According to DFT (r2SCAN), tetragonal AuFe2Sc5 (I4/mcm, No. 140) has an atomic volume of 19.9 Å³/atom.
According to r2SCAN+rVV10, monoclinic At2Cl5Cs2 (C2/m, No. 12) has an atomic volume of 36.2 Å³/atom.
According to r2SCAN+rVV10, orthorhombic CdPuRbTe3 (Cmcm, No. 63) has an atomic volume of 36.0 Å³/atom.
According to DFT (r2SCAN), monoclinic Ga2PdY2 (C2/m, No. 12) has an atomic volume of 21.4 Å³/atom.
According to DFT (r2SCAN), BaMgRuGa2 (P4/mmm) has an atomic volume of 23.8 Å³/atom.
According to DFT (r2SCAN), orthorhombic Ca2MgZn2 (Cmmm, No. 65) has an atomic volume of 25.5 Å³/atom.
According to DFT (r2SCAN), monoclinic Gd4N2Se3 (C2/m, No. 12) has an atomic volume of 23.6 Å³/atom.
According to DFT (r2SCAN), monoclinic HfNa2S6Y2 (C2/m, No. 12) has an atomic volume of 23.7 Å³/atom.
According to r2SCAN+U+rVV10, rhombohedral Br8Cs3Tl3V (R-3m, No. 166) has an atomic volume of 41.4 Å³/atom.
At the DFT (r2SCAN) level, hexagonal Ir6Si4Sr (P-6m2, No. 187) shows an atomic volume of 14.9 Å³/atom.
According to DFT (r2SCAN), rhombohedral GaMgO4Tl (R3m, No. 160) has an atomic volume of 12.2 Å³/atom.
At the DFT (r2SCAN) level, Sr2PdCu4Si3 (P-4m2) shows an atomic volume of 17.5 Å³/atom.